Simulation summary

1. model 3 of the (Si2O)≡Si• dangling bond near the Si(001)/SiO2 interface, 0.7 Å into the Si from interface 2, total charge 0, reaction: Si• + HF → Si-F + H: HISS (remark: one path at one site in one model; not checked against measurements) reaction energy from separated reactants to separated products 0.21 eV